Relaxed structures from a DFT study of these cases:
- the reaction Cu* + Cl* + CH3SH(g) → Cu(SCH3)* + HCl(g) at a top Cu atom (originally bonded to 4 Cl) on CuCl2(001)
- the reaction Cu(SCH3)* + Cl* → Cu vacancy + CuCl(SCH3)(g) at a top Cu atom (originally bonded to 4 Cl) on CuCl2(001)
- the reaction Cu* + 2 Cl* → Cu vacancy + CuCl2(g) at a top Cu atom (originally bonded to 4 Cl) on CuCl2(001)
- the reaction Cu* + 2 Cl* + CH3SH(g) → Cu vacancy + CuCl(SCH3)(g) + HCl(g) at a top Cu atom (originally bonded to 4 Cl) on CuCl2(001)
- the etch reaction CuCl2(s) + CH3SH(g) → CuCl(SCH3)(g) + HCl(g) of bulk CuCl2 (C2/m)
- a top Cu atom (originally bonded to 4 Cl) carrying 1 SCH3 (the surface has 1 Cl fewer) on CuCl2(001)

They can include metastable forms and reference structures, such as a clean host or a free molecule. Learned potentials proposed many of the starting structures, and made any amorphous part.

A slab (1 C, 59 Cl, 30 Cu, 3 H and 1 S atoms, net moment 30 μB), relaxed in r2SCAN+rVV10 with the first 30 atoms held:
94
Lattice="13.0369 0 0 -2.5868 12.7777 0 0 0 27.5" pbc="T T F"
Cl 9.778 0.508 6
Cl 6.129 1.36 6
Cl 2.48 2.212 6.001
Cl 11.868 3.064 6
Cl 8.219 3.916 6
Cl 4.57 4.767 6.001
Cl 0.921 5.619 6
Cl 10.309 6.471 6
Cl 6.66 7.323 6.001
Cl 3.011 8.175 6
Cl -0.638 9.027 6
Cl 8.75 9.879 6
Cl 5.101 10.73 6
Cl 1.452 11.582 6
Cl -2.197 12.434 6.001
Cu 4.473 0.582 7.36
Cu 0.824 1.434 7.36
Cu 10.212 2.286 7.36
Cu 6.563 3.138 7.36
Cu 2.914 3.989 7.36
Cu -0.735 4.841 7.36
Cu 8.653 5.693 7.36
Cu 5.004 6.545 7.36
Cu 1.355 7.397 7.36
Cu 10.743 8.249 7.36
Cu 7.094 9.1 7.36
Cu 3.445 9.952 7.36
Cu -0.204 10.804 7.36
Cu 9.184 11.656 7.36
Cu 5.535 12.508 7.36
Cl 12.206 0.655 8.72
Cl 8.557 1.507 8.718
Cl 4.906 2.359 8.718
Cl 1.259 3.21 8.72
Cl 10.648 4.062 8.718
Cl 6.998 4.914 8.719
Cl 3.347 5.767 8.718
Cl -0.3 6.618 8.719
Cl 9.088 7.47 8.72
Cl 5.436 8.324 8.717
Cl 1.789 9.174 8.719
Cl -1.86 10.027 8.718
Cl 7.528 10.879 8.718
Cl 3.879 11.73 8.719
Cl 0.23 12.582 8.719
Cl 10.594 1.967 11.75
Cl 6.955 2.769 11.748
Cl -0.346 4.53 11.75
Cl 9.08 5.344 11.728
Cl 5.341 6.262 11.731
Cl 11.183 7.938 11.748
Cl 7.438 8.826 11.73
Cl 5.917 12.19 11.749
Cl 4.854 0.26 11.755
Cl 1.206 1.121 11.751
Cl 3.306 3.67 11.759
Cl 1.743 7.085 11.75
Cl 3.816 9.648 11.752
Cl 0.186 10.497 11.755
Cl 9.574 11.336 11.759
Cu 12.59 0.341 13.112
Cu 8.917 1.203 13.09
Cu 5.291 2.038 13.113
Cu 1.643 2.896 13.112
Cu 11.012 3.764 13.083
Cu 7.42 4.545 13.115
Cu 3.723 5.461 13.107
Cu 0.068 6.325 13.091
Cu 9.536 7.129 13.116
Cu 5.846 7.988 13.148
Cu 2.173 8.863 13.112
Cu -1.468 9.715 13.112
Cu 7.902 10.572 13.106
Cu 4.258 11.417 13.11
Cu 0.612 12.27 13.114
S 7.707 6.467 14.247
Cl 7.292 0.41 14.476
Cl 3.632 1.266 14.475
Cl -0.019 2.123 14.47
Cl 9.37 2.978 14.469
Cl 5.73 3.799 14.492
Cl 2.078 4.67 14.473
Cl 11.455 5.529 14.47
Cl 4.143 7.234 14.485
Cl 0.525 8.075 14.477
Cl 9.93 8.933 14.492
Cl 6.248 9.806 14.484
Cl 2.607 10.638 14.478
Cl -1.041 11.494 14.475
Cl 8.35 12.341 14.473
C 8.04 6.193 15.999
H 8.861 5.488 16.115
H 8.299 7.152 16.445
H 7.134 5.797 16.453

A slab (1 C, 59 Cl, 30 Cu, 3 H and 1 S atoms, net moment 30 μB), relaxed in r2SCAN+rVV10 with the first 30 atoms held:
94
Lattice="13.0369 0 0 -2.5868 12.7777 0 0 0 27.5" pbc="T T F"
Cl 9.778 0.508 6
Cl 6.129 1.36 6
Cl 2.48 2.212 6.001
Cl 11.868 3.064 6
Cl 8.219 3.916 6
Cl 4.57 4.767 6.001
Cl 0.921 5.619 6
Cl 10.309 6.471 6
Cl 6.66 7.323 6.001
Cl 3.011 8.175 6
Cl -0.638 9.027 6
Cl 8.75 9.879 6
Cl 5.101 10.73 6
Cl 1.452 11.582 6
Cl -2.197 12.434 6.001
Cu 4.473 0.582 7.36
Cu 0.824 1.434 7.36
Cu 10.212 2.286 7.36
Cu 6.563 3.138 7.36
Cu 2.914 3.989 7.36
Cu -0.735 4.841 7.36
Cu 8.653 5.693 7.36
Cu 5.004 6.545 7.36
Cu 1.355 7.397 7.36
Cu 10.743 8.249 7.36
Cu 7.094 9.1 7.36
Cu 3.445 9.952 7.36
Cu -0.204 10.804 7.36
Cu 9.184 11.656 7.36
Cu 5.535 12.508 7.36
Cl 12.205 0.656 8.719
Cl 8.557 1.507 8.719
Cl 4.908 2.359 8.718
Cl 1.257 3.211 8.718
Cl 10.647 4.062 8.719
Cl 6.999 4.913 8.718
Cl 3.349 5.766 8.72
Cl -0.302 6.618 8.718
Cl 9.087 7.47 8.718
Cl 5.439 8.322 8.72
Cl 1.788 9.176 8.716
Cl -1.86 10.026 8.719
Cl 7.528 10.879 8.718
Cl 3.879 11.731 8.718
Cl 0.23 12.582 8.719
Cl 3.305 3.621 11.748
Cl 5.434 6.194 11.729
Cl 1.692 7.115 11.729
Cl 11.129 7.937 11.749
Cl 7.532 8.789 11.749
Cl 3.786 9.678 11.733
Cl 0.165 10.503 11.749
Cl 4.856 0.266 11.751
Cl 1.204 1.113 11.754
Cl 10.592 1.974 11.752
Cl 6.943 2.82 11.755
Cl -0.343 4.52 11.758
Cl 9.041 5.381 11.75
Cl 9.573 11.349 11.755
Cl 5.925 12.186 11.759
Cu 12.587 0.345 13.113
Cu 8.941 1.19 13.114
Cu 5.267 2.055 13.095
Cu 1.637 2.892 13.11
Cu 11.031 3.747 13.112
Cu 7.365 4.617 13.087
Cu 3.774 5.396 13.116
Cu 0.072 6.313 13.105
Cu 9.455 7.176 13.092
Cu 5.881 7.983 13.115
Cu 2.192 8.841 13.147
Cu -1.478 9.718 13.108
Cu 7.92 10.565 13.113
Cu 4.254 11.425 13.109
Cu 0.608 12.271 13.109
S 4.056 7.319 14.248
Cl 7.287 0.415 14.476
Cl 3.643 1.259 14.479
Cl -0.018 2.119 14.475
Cl 9.371 2.973 14.47
Cl 5.723 3.829 14.475
Cl 2.081 4.65 14.49
Cl 11.465 5.521 14.472
Cl 7.812 6.378 14.476
Cl 0.491 8.089 14.482
Cl 9.915 8.929 14.474
Cl 6.284 9.784 14.494
Cl 2.598 10.657 14.483
Cl -1.043 11.49 14.477
Cl 8.347 12.346 14.475
C 4.404 7.043 15.997
H 5.246 6.362 16.104
H 4.638 8.007 16.447
H 3.511 6.619 16.454

A molecule (1 C, 1 Cl, 1 Cu, 3 H and 1 S atoms, net moment 1 μB), relaxed in r2SCAN+rVV10:
7
pbc="F F F"
Cu 0.634 0.301 1.749
Cl 0.164 0.05 3.728
S 1.122 0.559 -0.235
C -0.272 -0.126 -1.171
H -0.052 -0.038 -2.232
H -1.18 0.426 -0.933
H -0.418 -1.172 -0.906
